LDA+U gives titanium orthosilicate (Cmmm) a harmonic average of the effective mass of holes over crystal directions of 1.641 m₀, a G_Hill of 156.2 GPa and a VRH-averaged elastic modulus E of 394.4 GPa.
DFT-PBE gives W4Se7S (Cm) a harmonic average of the effective mass of holes over crystal directions of 0.811 m₀.
vdW-DF-cx predicts that Bi2FeAlO6 (R3) (ε_biax = +2% in the (0001) plane) (remark: not the ground state; doubtful) has a harmonic average of the effective mass of holes over crystal directions of 4.133 m₀.
LAK predicts that GeSiO4 (P-6m2) (P = 8 GPa) (remark: doubtful) has a harmonic average of the effective mass of holes over crystal directions of 2.455 m₀.
DFT-r2SCAN predicts that Mg2CdZnTe4 (Pm) has a harmonic average of the effective mass of holes over crystal directions of 0.373 m₀.
DFT-r2SCAN gives indium monotelluride (P-6m2) ((0001) in-plane biaxial strain of +1.5%, no out-of-plane cell relaxation) a harmonic average of the effective mass of holes over crystal directions of 0.112 m₀. Experiment gives unstrained InTe (tetragonal, I4/mcm) a hole mass of 0.26 m_e.
DFT-PBE predicts that PbAl2ZrO6 (I-42m) has a harmonic average of the effective mass of holes over crystal directions of 0.798 m₀.
DFT-PBEsol gives GeSi3O8 (P2/m) (ε_biax = +2% in the (010) plane) a harmonic average of the effective mass of holes over crystal directions of 1.326 m₀, a strain-induced change in total energy of 8.965 meV/atom and a mean in-plane stress (negative in compression) of 8.284 GPa.
TPSS predicts that Sr2PbTi3O9 (P4/mmm) (P = 8 GPa) (remark: doubtful) has a harmonic average of the effective mass of holes over crystal directions of 1.363 m₀.
DFT-r2SCAN gives HgZnS2 (P3m1) (at 3 GPa) a harmonic average of the effective mass of holes over crystal directions of 0.324 m₀.
GLLB-SC gives ScGa2AlO6 (Cm) (at 10 GPa) (remark: doubtful) a harmonic average of the effective mass of holes over crystal directions of 1.231 m₀.
DFT-PBE predicts that strontium metaniobate (P4/mmm) (remark: doubtful) has a harmonic average of the effective mass of holes over crystal directions of 1.448 m₀.
DFT-PBE gives Ag5PS4Cl2 (Amm2) a harmonic average of the effective mass of holes over crystal directions of 1.425 m₀.
DFT-PBE predicts that cadmium metastannate (R32) (remark: doubtful) has a harmonic average of the effective mass of holes over crystal directions of 1.708 m₀.
PBE+U predicts that Pb2TiSnO6 (P4/mmm) has a harmonic average of the effective mass of holes over crystal directions of 0.486 m₀.
BLYP predicts that tantala (Pmmn) (in the unit cell of V2O5) (remark: doubtful: it relaxed to a cell whose proportions differ from the given one's by over 8%) has a harmonic average of the effective mass of holes over crystal directions of 2.734 m₀.
DFT (LDA) gives table salt a harmonic average of the effective mass of holes over crystal directions of 1.159 m₀.
r2SCAN+rVV10 gives Mg2GeSiN4 (P21) a harmonic average of the effective mass of holes over crystal directions of 1.601 m₀.
DFT-PBEsol predicts that rutile germania (P4_2/mnm) ((100) in-plane biaxial strain of +2%, no out-of-plane cell relaxation) has a harmonic average of the effective mass of holes over crystal directions of 1.401 m₀, a strain-induced change in total energy of 12.86 meV/atom and a mean in-plane stress (negative in compression) of 10.62 GPa.
r2SCAN+D3(BJ) predicts that CaZn2S2Te (Imm2) has a harmonic average of the effective mass of holes over crystal directions of 0.848 m₀.
PBE+D3(BJ) predicts that GaSbCl3I3 (P3) has a harmonic average of the effective mass of holes over crystal directions of 0.969 m₀, a G_Hill of 5.71 GPa, a VRH-averaged elastic modulus E of 14.66 GPa, an elastic stiffness c11 of 29.99 GPa and an elastic stiffness c12 of 10.06 GPa.
DFT-PBE gives Mg2SnGeO6 (R3) (remark: doubtful) a harmonic average of the effective mass of holes over crystal directions of 1.945 m₀.
optB88-vdW predicts that Sn3SiO8 (R-3) (ε_biax = +1% in the (0001) plane) has a harmonic average of the effective mass of holes over crystal directions of 2.308 m₀, a strain-induced change in total energy of 3.093 meV/atom and a mean in-plane stress (negative in compression) of 4.469 GPa.
DFT-r2SCAN predicts that Al5P3As2 (Imm2) has a harmonic average of the effective mass of holes over crystal directions of 0.421 m₀.